{"formula": "InGaZnO4 in the amorphous phase", "case": "24 Zn atoms, sample 6, generated by quenching, no defect introduced", "xc": "r2SCAN with semicore states", "remark": "such values missed their lab check; a learned potential made the glass", "mean abs(C_Q) of Zn-67 over all sites [MHz]": 22.2, "site-averaged magnitude of the ⁶⁷Zn NMR quadrupolar coupling C_Q (14 sites with 4 O in the first coordination shell) [MHz]": 24.2, "site-averaged magnitude of the ⁶⁷Zn NMR quadrupolar coupling C_Q (10 sites with 5 O in the first coordination shell) [MHz]": 19.3}